•N≡Ga2Al dangling bond with an added F, near the interface of Si3N4 on polar-face Al0.25Ga0.75N, 1.1 Å into the Al0.25Ga0.75N from interface 2, the N face, (000-1), of Al0.25Ga0.75N against Si3N4 by r²SCAN (remark: one site in one model; the site was built around H, so may be tight; a lower structure may be missing; a nearby site is lower; a lower state of another sort isn't counted; not checked against measurements) -> dissociation energy for release of a free F atom, defect charge q = 0 in both initial and final states 2.64 eV, binding energy (BE) relative to gas-phase atomic F (EF − E_VBM = 0 in Al0.25Ga0.75N, positive means bound) 2.64 eV
wurtzite AlN with 4.17% Be and 4.17% Ti on the cation sublattice, stress-free, one quasi-random Al44Be2Ti2N48 cell, lowest unconstrained path found for polarization reversal in 48 formula units by LDA (remark: not checked against measurements) -> polarisation switching barrier 84.5 meV per formula unit
an intermediate of the gas-phase ligand exchange Sc(Me-amd)Cp2 + AlH3 → ScHCp2 + AlH2(Me-amd), singlet, with both the old and the new bonds; Me-amd: N,N'-dimethylacetamidinate by ωB97X-D3(BJ) -> separation of the aluminum and nitrogen atoms between which the reaction forms a bond 1.91 Å, MBO(Al–N) for the bond formed during the reaction 0.74
COOH(ads) on PhEt/Ru(10-15) (PhEt coverage 1.8 nm⁻²), 1.69 nm² cell, PhEt: ethylbenzene by r2SCAN+rVV10//rev-vdW-DF2 (remark: the same calculation in rev-vdW-DF2 missed its lab check on clean surfaces) -> E_f [H2O(g)/CH4(g)/H2(g) reference] 0.89 eV
interstitial chlorine in low-density amorphous InGaZnO4 (5.53 g/cm³) by HISS (remark: a learned potential made the glass; not checked against measurements; a lower hop is often missed; one hop doesn't show how mobile it is) -> σ over sites of the minimum single-hop migration barrier, Cl at q = -1 0.35 eV
gaseous HSCH2CH2SH, name: 1,2-ethanedithiol by G0W0@ωB97X-D3(BJ)//ωB97X-D3(BJ) -> negative of the energy of occupied level 7 relative to vacuum, counted from the highest, degenerate levels grouped 15.6 eV, negative of the energy of occupied level 8 relative to vacuum, counted from the highest, degenerate levels grouped 16.7 eV, negative of the energy of occupied level 9 relative to vacuum, counted from the highest, degenerate levels grouped 19.8 eV
a single Mo adatom on Ta(110) with Mn in a quarter of its top layer by GGA-PBEsol (remark: the clean slab's structure differs between functionals; the added element's arrangement is assumed) -> shortest distance to an Ta atom at the transition state of the lowest-barrier hop 2.37 Å, Δz from the clean surface's topmost atom, at the saddle point of the hop with the lowest activation energy 1.80 Å, Bader charge at the saddle point of the lowest-barrier hop -0.33 e, abs(μ_spin) on the adatom (Hirshfeld, easiest-hop saddle) 0.26 μ_B
Sc impurity at the bcc Mo Σ5 (310)[001] symmetric tilt GB, substituting for Mo, 1.27 solute atoms per nm² by r2SCAN + Landauer transport (remark: this method missed its lab check on pure metals' clean boundaries; may not be converged) -> solute contribution to the specific grain boundary resistance 0.135 fΩ m², area-specific resistance 0.803 fΩ m², average probability of electron reflection 49.6 %, area-normalized Landauer conductance 0.6181 ×10¹⁵ S/m²
Al on Ga's site with added F near the interface of amorphous SiO2 on amorphous InGaZnO4 (model 2), 4.1 Å into the amorphous InGaZnO4 from interface 1 by r²SCAN (remark: one site in one model; a metastable level in HSE06; the glass itself may hold the carrier; includes a wider rearrangement of the stack; involves a charge at which the stack's own anions bond to each other; the same calculation in HSE06 missed its lab check) -> (+1/0) charge transition level above the VBM of amorphous InGaZnO4 0.29 eV
wurtzite aluminum nitride, Ce replacing Al (Ce_Al), neutral, 1 unpaired electron, 1e20 defects/cm³, averaged over directions by HSE06 (partly with r2SCAN force constants) + T-matrix and Boltzmann transport (remark: the same calculation in r2SCAN missed its lab check; leaves out scattering by the defect's spin or reorientation) -> LTC at 300 K with the defect modelled solely by its mass difference ΔM 132 W m⁻¹ K⁻¹, κL (300 K, defect IFC perturbation only) 149 W m⁻¹ K⁻¹
amorphous In-Zn-O with In:Zn = 1:2, H atom (neighbours Zn at 1.62 Å (which has 4 O), In at 1.82 Å (4 O); nearest O at 2.58 and 2.59 Å) at an O vacancy holding two H (charge 0; as two H on metals; the missing O was bonded to 1 In and 3 Zn; nearest metals Zn at 1.8 Å, In at 1.8 Å, Zn at 2.2 Å, Zn at 2.7 Å and In at 3.2 Å) by HSE06 on r2SCAN geometries (remark: such values missed their lab check, which had only other elements; a learned potential made the glass) -> ²H C_Q 0.099 MHz, asymmetry parameter η of the electric field gradient tensor 0.09
free-standing (112) slab of tetragonal (P42/nmc) HfO2 with 8 cation layers, indexed on a 3.6 × 3.6 × 5.2 Å cell, with 4 H2O taken up on each face per 36 Å² cell by r2SCAN+rVV10 (remark: not checked against measurements; it may have no barrier to the lower form; only metastable) -> relative change in interlayer spacing from the bulk value for cation layers 1 and 2 (layer 1 at the surface, mean of the two faces) 0.8 %, relative change in interlayer spacing from the bulk value for cation layers 2 and 3 (layer 1 at the surface, mean of the two faces) 0.3 %, relative change in interlayer spacing from the bulk value for cation layers 3 and 4 (layer 1 at the surface, mean of the two faces) 1.2 %, relative change in interlayer spacing from the bulk value for cation layers 4 and 5 (layer 1 at the surface, mean of the two faces) -0.5 %
HZO (HfZrO4) (space group Pc), Rh replacing Hf (Rh_Hf), net spin 1 μB at charge 0 and 0 μB at charge -1 by r²SCAN (remark: this method missed its lab check) -> transition level ε(0/-) measured from the VBM 1.41 eV, transition level ε(0/-) measured down from the CBM 3.06 eV
the gas-phase dissociative ionization e⁻ + YCp2(SH) → YCp2 + SH⁺ + 2 e⁻ by PBE0-D3(BJ)//ωB97X-D3(BJ) (remark: not checked against measurements) -> thermochemical threshold at 0 K 14.57 eV
bare Al(111), ordered monolayer of the alcohol C8H18O (R-OH → RO* + ½ H2, R = octyl), 4.15 molecules per nm², 2 per cell by rev-vdW-DF2 (remark: this kind of calculation missed its lab check; such changes were mostly too negative; a thicker slab binds a little more weakly) -> work function change upon coating -1.50 eV
otherwise clean GaAs(001)-β2(2×4), reaction PH3(g) + Cl* → PH2* + HCl(g) (exchange with a surface group; the molecule's H atom bonds to the surface group's Cl atom, and the rest of the molecule stays on the surface) at a surface Ga atom at the trench's edge, a neighbouring As bears H, 2.55 nm² cell by rev-vdW-DF2//r2SCAN+rVV10 (remark: not checked against measurements) -> reactant adsorption energy (negative if bound) -0.77 eV, energy of the separated products relative to the separated reactants 1.19 eV, reaction energy at the most stable site found, from separated reactants to separated products 0.62 eV, reaction energy ΔE, separated reactants → adsorbed products (before desorption) 0.74 eV, energy required to desorb the gaseous product 0.45 eV